DFT results

A surface Si atom (bonded to 3 O, and to Cl of the adsorbate; 0.9 Å below the adsorbate-free surface's top heavy atom) beside reacted TaCl5 (inserted into a surface Si-O bond) on dried a-SiO2 with strained, exposed Si atoms and 1.4 free OH groups per nm² (adsorbate coverage of 0.69 per nm²) was studied in r2SCAN on r2SCAN+rVV10 geometries (remark: one small patch, and a learned potential made the glass; the surface is metastable, as it has a lower form; other products may be lower), where its Bader charge on Si in the ground state equals 3.15 e and its net Bader charge of the core-ionized silicon atom, core-hole charge included equals 3.16 e. A surface Si atom (bonded to 3 Si, and to Ti of the adsorbate; 0.1 Å below the adsorbate-free surface's top heavy atom; one of 2 alike) beside intact adsorbed Ti(OMe)4 on bare Si(100) slab with p(2×2) dimer buckling (adsorbate coverage of 0.85 per nm²) was studied in r2SCAN on r2SCAN+rVV10 geometries, where its Bader charge on Si in the ground state equals 0.02 e and its net Bader charge of the core-ionized silicon atom, core-hole charge included equals -1.24 e.